Computed values

With RPBE + transition-state theory with r2SCAN vibrations, we obtain for aluminum-on-copper-site plus copper monovacancy pair in CuAl (C2/m) (lattice parameter β = 125 deg) (remark: the same calculation in r2SCAN missed its lab check on diffusion in compounds; a lower path may exist) a lg D of the migrating defect in the [100] direction (a axis), D in cm² s⁻¹, 300 °C of -12.6.
Calculations on aluminum-on-ruthenium-site plus ruthenium monovacancy pair in Ru2Al3 (I4/mmm) with r2SCAN + transition-state theory with r2SCAN vibrations (remark: this method missed its lab check on diffusion in compounds; uses lower magnetic states in which it wasn't relaxed) yield a log10 of the defect diffusivity in the basal plane in cm²/s at 300 °C of -25.6.
Calculations on the ruthenium vacancy on the Ru/Si-terminated (211) face of RuSi in the CsCl structure (bulk-terminated surface) with r2SCAN + transition-state theory with r2SCAN vibrations (remark: this method missed its lab check on pure metals' adatoms; a lower path may exist; may include the magnetism of the slab's underside; uses lower magnetic states in which it wasn't relaxed; this ideal face wouldn't be stable in equilibrium; an unusually large prefactor, for which the harmonic approximation is untested) yield a log10 D_defect (cm²/s) at 300 °C, ⊥ [01-1] of -27.3.
Calculations on the Ru vacancy at the Al-terminated RuAl(100) surface (CsCl structure) (most stable termination, unreconstructed) with r2SCAN + transition-state theory with r2SCAN vibrations (remark: this method missed its lab check on pure metals' adatoms; uses lower magnetic states in which it wasn't relaxed) yield a log10 of the single-defect diffusivity in cm² s⁻¹ at 300 °C of -24.2, a log10 of the surface mass-transport diffusivity δD (cm³/s) at 100 °C, stoichiometric crystal of -64.2, a log10 of the surface mass-transport diffusivity δD (cm³/s) at 300 °C, stoichiometric crystal of -44.6 and a log10 of the surface mass-transport diffusivity δD (cm³/s) at 400 °C, stoichiometric crystal of -39.2.
Calculations on an adatom of tantalum on the CuAl2-type Ta2Si(110) surface terminated by both Si and Ta atoms (most stable termination, unreconstructed) with RPBE + transition-state theory with r2SCAN vibrations (remark: the same calculation in r2SCAN missed its lab check on pure metals' adatoms; its lowest form is Ta on Si's site plus Si adatom; this ideal face wouldn't be stable in equilibrium) yield a log10 of the defect diffusivity along [001] in cm²/s at 300 °C of -19.8, a log10 of the surface diffusion coefficient for mass transport times layer thickness, δD_s in cm³/s, at 100 °C along [001] for the stoichiometric crystal of -55.6, a log10 of the surface diffusion coefficient for mass transport times layer thickness, δD_s in cm³/s, at 300 °C along [001] for the stoichiometric crystal of -39.6 and a log10 of the surface diffusion coefficient for mass transport times layer thickness, δD_s in cm³/s, at 400 °C along [001] for the stoichiometric crystal of -35.1.
Calculations on the Si adatom on Mo/Si-terminated A15 Mo3Si(211) (most stable termination, unreconstructed) with r2SCAN + transition-state theory with r2SCAN vibrations (remark: this method missed its lab check on pure metals' adatoms; this ideal face wouldn't be stable in equilibrium) yield a log10 D_defect (cm²/s) at 300 °C, ⊥ [01-1] of -10.9.
With RPBE + transition-state theory with r2SCAN vibrations, we obtain for Ti vacancy in Al2Ti (Cmmm) (with the a axis shorter than b) (remark: the same calculation in r2SCAN missed its lab check on diffusion in compounds; a lower path may exist; uses lower magnetic states in which it wasn't relaxed) a log₁₀ of the defect's own diffusivity parallel to c (cm²/s, not multiplied by defect concentration) at 300 °C of -26.2.
Calculations on interstitial Al in Zr3Al (Pm-3m) with RPBE + transition-state theory with r2SCAN vibrations (remark: the same calculation in r2SCAN missed its lab check on diffusion in compounds; the barrier is too low for transition-state theory) yield a base-10 logarithm of the defect diffusivity in cm²/s at 300 °C of -4.0.